With r2SCAN+rVV10 with HSE06 band edges, we obtain for rhombohedral KLaTe₂ (0001)/hexagonal MoTe₂ (0001) a valence band offset ΔEv (positive if lower in MoTe₂) of 1.09 eV and a conduction band offset ΔEc (positive if lower in MoTe₂) of 1.84 eV.
Calculations on a Zr contact to BeTe (001) with DFT (r2SCAN) yield an interfacial energy of -0.389 J m⁻².
Calculations on orthorhombic PbO (100)/hexagonal LiO (0001) with r2SCAN+rVV10 with HSE06 band edges yield a valence band offset ΔEv (positive if lower in LiO) of -1.02 eV and a conduction band offset ΔEc (positive if lower in LiO) of -2.48 eV.
Calculations on Fm-3m Ag(100) on Fm-3m AgCl(100) with r2SCAN+rVV10 with HSE06 band edges (remark: this method failed a lab check: a barrier's change between two metals on one substrate) yield an n-type barrier height of 0.851 eV and a p-type barrier height of 1.51 eV. Experimentally, Ag on AgCl has a Schottky barrier for electrons of 1.1 eV (single crystal, internal photoemission threshold).
Calculations on P-6m2 TaN(10-10) on I41/a HfGeO4(112) with r2SCAN+rVV10 (remark: this method failed a lab check: work of separation) yield an ideal work of separation (W_sep) of 1.87 J m⁻².
With HSE06 + SOC, we obtain for the interface of In₀.₃₁₂₅Ga₀.₆₈₇₅As with Al₀.₈₇₅Ga₀.₁₂₅As₀.₉₃₇₅Sb₀.₀₆₂₅ on a (001) GaAs substrate a conduction band offset ΔEc (positive if lower in In₀.₃₁₂₅Ga₀.₆₈₇₅As) of 0.434 eV, a valence band offset ΔEv (positive if lower in Al₀.₈₇₅Ga₀.₁₂₅As₀.₉₃₇₅Sb₀.₀₆₂₅) of 0.464 eV, a calculated Eg(In₀.₃₁₂₅Ga₀.₆₈₇₅As) of 0.878 eV and a calculated Eg(Al₀.₈₇₅Ga₀.₁₂₅As₀.₉₃₇₅Sb₀.₀₆₂₅) of 1.78 eV.
Calculations on the W (100)–ML HfS₂ interface with r2SCAN+rVV10 (remark: the sheet didn't stay whole) yield a rigid work of separation of 2.49 J m⁻², a monolayer–substrate separation of 1.94 angstrom, a work function Φ of the contact of 4.20 eV and a change in vacuum level upon adsorption of the 2D material of 0.912 eV.
With r2SCAN+rVV10, we obtain for hexagonal BaAgSb (101̄0) on top of zircon-type HfSiO₄ (110) an ideal work of separation (W_sep) of 0.277 J m⁻², a minimum interfacial distance of 2.38 angstrom and a dipole-induced potential shift at the interface of -0.0861 eV.
With r2SCAN+rVV10, we obtain for Fm-3m NbN(100) on R-3m RbLaSe2(10-14) (remark: this method failed a lab check: work of separation) an ideal work of separation (W_sep) of 0.848 J m⁻².
Calculations on Pm-3m SrTiO3(100) on Fd-3m Ge(100) with r2SCAN+rVV10 yield a minimum interfacial distance of 1.99 angstrom and a dipole-induced potential shift at the interface of -0.670 eV.
Calculations on tetragonal ThOS (001)/cubic InP (100), lattice match 2 with r2SCAN+rVV10 with HSE06 band edges yield a valence band offset ΔEv (positive if lower in InP) of -1.30 eV and a conduction band offset ΔEc (positive if lower in InP) of -0.837 eV.
With r2SCAN+rVV10 with HSE06 band edges, we obtain for Cr (110) in contact with CaF₂ (111) (fluorite type) an n-type barrier height of 2.83 eV.
With r2SCAN+rVV10 with HSE06 band edges, we obtain for the tetragonal CuAl₂ (110)/trigonal Se (101̄0) contact (remark: this method failed a lab check: a barrier's change between two metals on one substrate) an n-type barrier height of 0.458 eV and a p-type barrier height of 1.12 eV.
With r2SCAN+rVV10 with HSE06 band edges, we obtain for rhombohedral PrAlO₃ (112̄0)/cubic CdSe (110) (remark: 4f levels left out) a valence band offset ΔEv (positive if lower in CdSe) of -1.96 eV and a conduction band offset ΔEc (positive if lower in CdSe) of 2.09 eV.
Calculations on trigonal MgBr₂ (0001) on top of rhombohedral NaYS₂ (101̄4), lattice match 4 with r2SCAN+rVV10 yield an ideal work of separation (W_sep) of 0.202 J m⁻², a minimum interfacial distance of 3.39 angstrom and a dipole-induced potential shift at the interface of -0.232 eV.
With r2SCAN+rVV10, we obtain for tetragonal Sn (100) on top of L12 ThRh₃ (111) an ideal work of separation (W_sep) of 3.01 J m⁻², a minimum interfacial distance of 2.61 angstrom and a Φ(Sn) − Φ(ThRh₃) of 0.201 eV.
With r2SCAN+rVV10, we obtain for rutile CoF₂ (101) on top of TiO₂ (101) (P4₂/mnm) an ideal work of separation (W_sep) of 2.27 J m⁻², a minimum interfacial distance of 2.02 angstrom and a dipole-induced potential shift at the interface of 0.401 eV.
With DFT (r2SCAN), we obtain for a (101̄2) slab of GaTi₃N₂ (gallium titanium nitride) [P6₃/mmc] a work function φ of 3.4 eV.
Calculations on Pm-3m Ni3Si(110) on Cmc21 Sr2Nb2O7(010) with r2SCAN+rVV10 yield a minimum interfacial distance of 1.90 angstrom and a dipole-induced potential shift at the interface of 0.655 eV.
With r2SCAN+rVV10 with HSE06 band edges, we obtain for the As (0001)–ML WS₂ interface (remark: this method failed a lab check: a barrier's change between two contacts, against spectra) an n-type barrier height of 0.614 eV and a p-type barrier height of 1.45 eV.
With r2SCAN with HSE06 band edges, we obtain for a Lu contact to AlAs (110) (remark: this method failed a lab check: a barrier's change between two contacts on one III–V crystal; this method failed a lab check: a barrier's change between two nitrides or other such compounds on Si or Ge) an n-type barrier height of 0.549 eV and a p-type barrier height of 1.44 eV.
Calculations on bcc Nb (110) on top of orthorhombic Al₄CO₄ (010) with r2SCAN+rVV10 (remark: this method failed a lab check: work of separation) yield an ideal work of separation (W_sep) of 1.89 J m⁻².
Calculations on P63/mcm Ti5Si3(0001) on P-3m1 SrZn2As2(0001) with r2SCAN+rVV10 yield a minimum interfacial distance of 2.45 angstrom and a dipole-induced potential shift at the interface of -1.03 eV.
With r2SCAN+rVV10 with HSE06 band edges, we obtain for zinc-blende AlSb (110)/cubic ScPtSb (110) a valence band offset ΔEv (positive if lower in ScPtSb) of -1.19 eV and a conduction band offset ΔEc (positive if lower in ScPtSb) of -0.417 eV.